Computed values

* NiFe5B16N16S6 (C2), (001) surface: DFT (r2SCAN) surface energy per unit area 0.1 J/m2
* Rb3K11(Se3)(PO4)4 (P1), (001) surface: DFT (r2SCAN) (remark: perhaps lowered by a distortion) surface energy per unit area 0.2 J/m2
* antimony tetroxide (SbO2) (Cc), (110) surface: DFT (r2SCAN) surface energy per unit area 0.4 J/m2
* zirconia (ZrO2) (P63/mmc), (20-21) surface: DFT (r2SCAN) surface energy per unit area 0.4 J/m2; vs experiment: ZrO2 (amorphous): mean surface energy 0.7 J/m² (surface enthalpy, derived from calorimetric data)